r²SCAN gives 193Ir Mössbauer spectroscopy of hexagonal Ca2IrZn3 (P6_3/mmc, no. 194) an Ir isomer shift relative to Ir metal of 0.50 mm/s.
r²SCAN gives 193Ir Mössbauer spectroscopy of monoclinic Mg8Ir2Ag (C2/m, no. 12) an Ir isomer shift relative to Ir metal of 0.53 mm/s.
r²SCAN+rVV10 predicts that 193Ir Mössbauer spectroscopy of monoclinic La6IrBr11 (C2/m, no. 12) has an Ir isomer shift relative to Ir metal of 3.13 mm/s.
r²SCAN gives 193Ir Mössbauer spectroscopy of tetragonal Y2IrSn (P4/mmm, no. 123) an Ir isomer shift relative to Ir metal of 1.51 mm/s.
r²SCAN gives 193Ir Mössbauer spectroscopy of monoclinic Ba6IrAg2Au (P2_1/c, no. 14) an Ir isomer shift relative to Ir metal of 3.28 mm/s.
r²SCAN+rVV10 predicts that 193Ir Mössbauer spectroscopy of monoclinic Y4IrTeSe2 (P2/m, no. 10) has an Ir isomer shift relative to Ir metal of 3.14 mm/s.
r²SCAN gives the 193Ir Mössbauer spectrum of LaIr2AlB (Cmcm) an Ir isomer shift relative to Ir metal of 0.80 mm/s.
r²SCAN predicts that 193Ir Mössbauer spectroscopy of cubic MgFeRhIr (F-43m, no. 216) has an Ir isomer shift relative to Ir metal of -0.01 mm/s and an iridium quadrupole splitting Δ of 0.00 mm/s.
r²SCAN predicts that 193Ir Mössbauer spectroscopy of orthorhombic CeIrIn2 (Cmcm, no. 63) has an Ir isomer shift relative to Ir metal of 0.41 mm/s.
r²SCAN+rVV10 gives 193Ir Mössbauer spectroscopy of orthorhombic La3IrAs (Cmcm, no. 63) an Ir isomer shift relative to Ir metal of 3.77 mm/s.
r²SCAN gives 193Ir Mössbauer spectroscopy of orthorhombic Hf2IrPt (Cmcm, no. 63) an Ir isomer shift relative to Ir metal of 2.39 mm/s.
r²SCAN gives 193Ir Mössbauer spectroscopy of tetragonal Y2MgIr (P4/mmm, no. 123) an Ir isomer shift relative to Ir metal of 1.70 mm/s.